h-BN (P63/mmc), -0.75% uniaxial strain along [0001] / LDA (remark: doubtful) / directionally averaged hole effective mass (harmonic mean): 0.911 m_0
HfSnO4 (P-421m, No. 113) / GGA-PBEsol / directionally averaged hole effective mass (harmonic mean): 1.694 m_0
GaInSSe (R3m, No. 160), +3% uniaxial strain parallel to [11-20] / r2SCAN+rVV10 / directionally averaged hole effective mass (harmonic mean): 0.287 m_0
Hf2ZrTiS8, sheet / LAK / directionally averaged hole effective mass (harmonic mean): 0.272 m_0
SiCO4 (C2221, No. 20) / GGA-PBEsol / directionally averaged hole effective mass (harmonic mean): 1.918 m_0
GaFeBi2O6 (R3, No. 146) / GGA-PBE (remark: doubtful) / directionally averaged hole effective mass (harmonic mean): 1.792 m_0
moissanite-6H (silicon carbide), +3% uniaxial strain parallel to [0001] / GGA-PBEsol / directionally averaged hole effective mass (harmonic mean): 0.688 m_0 [measured: unstrained SiC (6H, P63mc): hole mass 1 m_e]
magnesium metasilicate (Cm, No. 8) / GGA-PBE (remark: doubtful) / directionally averaged hole effective mass (harmonic mean): 1.573 m_0
Al4ScYN6 (Cm, No. 8), +1.5% (001) biaxial strain / SCAN / directionally averaged hole effective mass (harmonic mean): 0.532 m_0
Li2TaNbO6 (R-3) / WC / directionally averaged hole effective mass (harmonic mean): 1.812 m_0
InYSr2Se5 (Cmc21, No. 36), fixed Ba2YInSe5 cell / GGA-PBEsol / directionally averaged hole effective mass (harmonic mean): 0.570 m_0
Ba2Ta2O7 (Fd-3m) / revPBE / directionally averaged hole effective mass (harmonic mean): 1.018 m_0
CuAgBr2 (P3m1, No. 156), +1.5% (0001) biaxial strain / optB88-vdW / directionally averaged hole effective mass (harmonic mean): 0.707 m_0
In2GaSb3Se9, sheet / LDA / directionally averaged hole effective mass (harmonic mean): 0.385 m_0
cesium lead triiodide (P4/mbm, No. 127) / GGA-PBE / directionally averaged hole effective mass (harmonic mean): 0.237 m_0
BaSr2Zn3O6 (C2) / LDA / directionally averaged hole effective mass (harmonic mean): 2.202 m_0